Si(100)-(2×1) with coadsorbed NH2 and H (one pair per dimer, all NH2 along one edge of the dimer row), gain peak (mostly the scissor of NH2 bonded to Si) in the infrared difference spectrum (after less before, reacting groups only, field normal to the surface, 20 cm-1 line width) of the step N-H* + MoO2Cl2 → N-MoO2Cl* + HCl, lateral cell size 1.2 nm² | r2SCAN+rVV10 (remark: not checked against measurements; this method's intensities are noisy on Si and Ge, and weak ones by twofold or more; the product may have lower forms) | infrared intensity gained (per cell, as that of one line of the same height): 5.3 km/mol
SiO2(101) (α-cristobalite, 4.9 single silanols/nm²), gain peak (mostly the C-H stretch of CH bonded to two C and Ru; the higher in wavenumber of 2 such) in the infrared difference spectrum (after less before, reacting groups only, field normal to the surface, 20 cm-1 line width) of the step O-H* + Ru(EtCp)(dmpd) → O-Ru(EtCp)* + Hdmpd (dmpd = 2,4-dimethylpentadienyl), lateral cell size 1.6 nm² | r2SCAN+rVV10 (remark: not checked against measurements; the product may have lower forms) | infrared intensity gained (per cell, as that of one line of the same height): 1.2 km/mol